Simulation summary

Calculations on O vacancy with added N near the amorphous SiO2/amorphous InGaZnO4 interface (0.8 Å into the a-InGaZnO4 from interface 1) with HISS (remark: one site in one model; shallow levels aren't counted; the passivant doesn't stay bonded at the defect; includes a wider rearrangement of the stack; its depth differs with its charge) yield a stable charge with the Fermi level at the VBM of amorphous InGaZnO4 of 4 e and a stable charge with the Fermi level at the CBM of amorphous InGaZnO4 of -1 e.
Calculations on an O vacancy with added N near the interface of amorphous Al2O3 on amorphous InGaZnO4 (0.4 Å into the amorphous Al2O3 from interface 2) with HSE (remark: one site in one model; shallow levels aren't counted; includes a wider rearrangement of the stack) yield a stable charge with the Fermi level at the VBM of amorphous InGaZnO4 of 4 e and a stable charge with the Fermi level at the CBM of amorphous InGaZnO4 of -1 e.